First-principles data

Si on the B site (site 1 of 2) in InAl₃B₂As₆ (space group No. 1) (1 in 4) was studied in DFT-HSE06 (remark: doubtful), where its total spin moment ms of the cell equals 0.000 μB and its largest local magnetic moment (spin contribution) equals 0.000 μB.

Pt on the Ni site (site 4 of 5) in Ru₂Co₃Ni₅ (space group No. 156) (20% Pt) was studied in DFT-r2SCAN (remark: doubtful: the cells may be in different spin or electronic states, so their differences needn't come from the stated change), where its total spin moment ms of the cell equals 9.117 μB.

As substituting for Se in Cs2CaSe2 (space group C2/c) (1 in 12) was studied in vdW-DF2, where its total spin moment ms of the cell equals 1.004 μB and its largest local magnetic moment (spin contribution) equals 0.309 μB.

Pb substituting for Ga (site 2 of 4) in In2Ga4P5As (space group P3m1) (25% Pb) was studied in r2SCAN+rVV10 (remark: doubtful: the moment doesn't fit the electron count, so bands are partly filled on this k-mesh), where its total spin moment ms of the cell equals 0.714 μB and its largest local magnetic moment (spin contribution) equals 0.170 μB.